| Crystal | Symmetry | System | Method | PBEsol energy relative to the mixture of competing phases [meV per atom] |
|---|---|---|---|---|
| RbKSn4 | F-43m | compare: mixture | PBEsol against the same mixture | 19 |
| O4Ti3 | No. 139 | compare: mixture | PBEsol against the same mixture | 8 |
| HfZr3 | Pm-3m | compare: mixture | PBEsol against the same mixture | 70 |
| InZrS2 | R3m | compare: mixture | PBEsol against the same mixture | 30 |
| Heusler Ag2InLa | - | compare: mixture | PBEsol against the same mixture | 6 |
| B2Cu3LuO6 | No. 148 | compare: mixture | PBEsol against the same mixture | 175 |
| In3Sr | No. 194 | compare: mixture | PBEsol against the same mixture | 14 |